DFT results

Y3Zn2Si4 (C2/m), neutral Zn-on-Si antisite (next to 1 Si and 2 Zn), 27-atom cell, from the pure elements | SevenNet-l3i5 (machine-learned potential) | formation energy 0.2 eV